Computed values

At the HSE06 + one-dimensional multiphonon theory level, Cl on a lattice site in diamond (C) (overall spin moment 2 μB when the defect charge is +1, 3 μB when it is 0) (remark: the spin is unsure; the carrier changes its orbital on the way; from an extrapolated curve; other routes probably dominate; such values missed their lab check badly, and real capture can be far faster) shows a direct MPE hole capture cross section at 450 K (initial charge 0) of 9.7e-24 cm² and a nonradiative hole capture coefficient at 300 K, direct multiphonon emission, for a centre initially in charge state 0 of 1.8e-17 cm³/s.

At the HSE06 + one-dimensional multiphonon theory level, a substitutional Ta impurity at the Cd site in zinc-blende CdTe (No. 216) (overall spin moment 1 μB when the defect charge is +2, 2 μB when it is +1) (remark: other routes probably dominate; such values missed their lab check badly, and real capture can be far faster) shows a direct MPE hole capture cross section at 450 K (initial charge +1) of 3.5e-22 cm², a nonradiative hole capture coefficient at 300 K, direct multiphonon emission, for a centre initially in charge state +1 of 1.8e-15 cm³/s and a local Arrhenius activation energy of the cross-section for capturing a hole at charge +1, near 300 K of 0.07 eV.